DFT results

harmonic transition-state theory on RPBE//rev-vdW-DF2 run on dissociation of one N(CH₃)₂ ligand from adsorbed Mo((CH₃)₃CN)2(N(CH₃)₂)2, giving Mo((CH₃)₃CN)2(N(CH₃)₂)* and N(CH₃)₂*, on Mo(321) at a CO precoverage of 5.4 nm⁻², supercell area of 1.67 nm² (remark: the barrier may be far too high, as the path may not begin at the reactant's lowest pose; may be too fast, as any rise to the separated fragments isn't counted) finished: log10 of the reaction probability per collision from the gas (300 °C, if the layer doesn't block it) = -34.8
harmonic transition-state theory on r2SCAN+rVV10//rev-vdW-DF2 run on surface step chd* → cyclo[CH₂CHCHCHCHCH]* + H* on the Ru(0001) surface carrying 2.0 preadsorbed CH₂CHCHCH₂ per nm², 1.02 nm² cell, chd: 1,3-cyclohexadiene (remark: the same calculation in rev-vdW-DF2 missed its lab check on clean surfaces' barriers; the barrier may be too high, as the path starts above the reactants' lowest state; any barrier to entering the layer is left out; may be too fast, as any rise to the separated fragments isn't counted) finished: log10 of the reaction probability per collision from the gas (300 °C, if the layer doesn't block it) = 0.0